We ran HSEsol on U2Co3Si (P63/mmc) and found that its DOS within ~0.4 eV of EF is 0.397 states/eV per atom, its spin polarization near EF is 11.67 % and its maximum spin magnetic moment on a single atom is 0.603 μ_B.
We ran PBEsol+DMFT on Mo2CrRuN4 (P3m1) (ordered P3m1 structure with 4% unlike-atom pairs) and found that its largest paramagnetic-state d-shell local moment at long times is 1.274 μ_B, its max. instantaneous d moment is 2.189 μ_B and its effective mass enhancement is 1.897.
We ran r²SCAN+D3(BJ) on PdO2F5 (P1) (uniaxial strain ε = +2.4% along [001]) and found that its d_max from F to its first coordination shell is 2.116 Å and its average transverse strain is -0.865 %.
When NaFeP (P4/nmm) (under 4.5 GPa pressure) is calculated with MACE-MPA-0 (machine-learned potential), the mean atomic volume is 15.0 Å^3/atom.
When In3AsS3 (Cm) is calculated with GGA-PBEsol, the formation enthalpy is -0.43 eV per atom.
When AgInSn (F-43m) is calculated with vdW-DF3-opt1 (remark: without LO-TO splitting), the highest Γ-point phonon frequency is 139 1/cm.
When RhCu2Al3 (P-3m1) is calculated with PET-OMat-S (machine-learned potential), the incompressibility is 141 GPa.
We ran evGW0@PBEsol on Al7P4As3 (R3m) and found that its theoretical bandgap energy is 1.87 eV.
We ran r²SCAN+rVV10 on Hf2VS6 (R-3) and found that its net magnetization is 0.11 μB per atom.
When Ba2TiSnO6 (P4/mmm) is calculated with HSE (remark: doubtful), the hole effective mass mh* harmonically averaged over directions is 1.109 m_e.
We ran r²SCAN on CaLaZn (I4mm) (uniaxial strain ε = +0.8% along [100]) and found that its DOS within ~0.2 eV of EF is 0.869 states/eV per atom, its ⟨vF⟩ is 2.799 10⁵ m/s, its strain-induced change in total energy is 0.351 meV atom⁻¹ and its σ_uniaxial (tensile > 0) is 0.377 GPa.
When Nb2PbC (P63/mmc) is calculated with OFR2, the DOS within ~0.2 eV of EF is 0.430 states/eV per atom.
We ran SevenNet-0 (machine-learned potential) on ScAuIn (P-62m) and found that its incompressibility is 84 GPa.
We ran rev-vdW-DF2 on HfZrNbSe6 (R3) and found that its mean atomic volume is 23.6 Å^3/atom.
We ran r²SCAN on IrPt5Cu4 (P4/mmm) and found that its DOS within ~0.2 eV of EF is 0.940 states/eV per atom, its Voigt–Reuss–Hill shear modulus is 76.89 GPa, its Young's modulus (Voigt–Reuss–Hill average) is 207.6 GPa, its elastic constant C11 is 364.1 GPa, its elastic constant C12 is 164.0 GPa and its elastic constant C13 is 195.4 GPa.
When La3Te4 (I-43d) is calculated with r²SCAN, the DOS within ~0.4 eV of EF is 0.786 states/eV per atom.
We ran rev-vdW-DF2 on SO2 (P42/mnm) and found that its DOS within ~0.2 eV of EF is 0.102 states/eV per atom, its Voigt–Reuss–Hill shear modulus is 45.33 GPa, its Young's modulus (Voigt–Reuss–Hill average) is 122.7 GPa, its total-energy difference E − E_Aea2 is 1009 meV atom⁻¹, its νH is 0.353 and its aggregate compressional wave velocity VP is 7.662 km s⁻¹.
We ran HSE on Mg2C (Fm-3m) (uniaxial strain ε = +2% along [111]) and found that its mean atomic volume is 13.3 Å^3/atom.
When R-phase NiTi (P-3) (shear strain of +2.25% between the [0001] and [1-100] directions) is calculated with r²SCAN+rVV10, the DOS within ~0.4 eV of EF is 1.076 states/eV per atom.
When Au6CuAl2 (C2/m) (under biaxial strain of +1.2% in the (001) plane) is calculated with EAM (force field), the strain-induced change in total energy is 1.227 meV atom⁻¹ and the mean in-plane normal stress in the tension-positive convention is 1.038 GPa.
When Pd6SbTe2 (I4mm) is calculated with r²SCAN-L (remark: doubtful: it includes the strain energy of another functional's geometry), the formation enthalpy is -0.32 eV per atom.
We ran PBEsol+DMFT on Mo2RhPt (Cmmm) and found that its theoretical bandgap energy is 0.00 eV.
When Co4Ni (Immm) (-1.6% biaxial strain in the (100) plane) is calculated with EAM (force field), the strain-induced change in total energy is 5.972 meV atom⁻¹ and the mean in-plane normal stress in the tension-positive convention is -4.850 GPa.
We ran r²SCAN on MgFeCl6 (R-3) (ferromagnetic (10-11) sheets with alternating magnetization) (remark: doubtful: it includes the strain energy of another functional's geometry) and found that its total energy with respect to the ferromagnetically initialised solution is -12.53 meV per Fe atom.
When MnIr2 (Cmcm) is calculated with GGA-PBEsol (remark: not the ground state; doubtful), the DOS within ~0.2 eV of EF is 0.961 states/eV per atom.
When Sc4ZnC2Pb (P-6m2) is calculated with r²SCAN-L, the DOS within ~0.2 eV of EF is 0.710 states/eV per atom.
We ran PBEsol+DMFT on Fe5CoPt6 (Immm) and found that its largest paramagnetic-state d-shell local moment at long times is 2.614 μ_B and its max. instantaneous d moment is 2.838 μ_B.
We ran GGA-PBEsol on Cu4PbSiS4Se2 (Cm) and found that its mean atomic volume is 19.8 Å^3/atom.
We ran GGA-PBEsol on NbMo3 (Immm) and found that its mean atomic volume is 15.8 Å^3/atom.
We ran AM05 on Sc2Ir2Zn (Immm) (remark: doubtful: it includes the strain energy of another functional's geometry) and found that its formation enthalpy is -0.71 eV per atom.
We ran r²SCAN on ordered Mg0.25Cd0.5Zn0.25Te (P-42m) and found that its CBM effective mass is 0.13 m_e.
We ran GGA-PBEsol on ordered GdTa0.5Nb0.5O4 (P2) and found that its lattice parameter a is 5.148 Å, its unit-cell edge length b is 5.465 Å, its cell parameter along the c axis is 5.332 Å, its volumetric mass density is 7.986 g cm⁻³, its average nearest-neighbour interatomic distance is 1.980 Å and its conventional unit cell angle β is 96.73 deg.